Computed values

[WO2(C6H4NO2)(OH)2]- (solvent: water), distorted octahedral, singlet, ligand bound by 1 carboxyl O and 1 ring N; ligand, in any protonation state: picolinate by ωB97M-V/SMD//B3LYP-D4 with no outer waters => Wiberg bond index between W and the carboxyl O of the ligand 0.31, W–N(ring) Wiberg bond index 0.25, Wiberg bond order, W–oxo (minimum) 1.59, highest WBI among the W–oxo bonds 1.61, minimum tungsten–hydroxide Wiberg bond index 0.71, greatest Wiberg bond index from W to a hydroxido ligand 0.72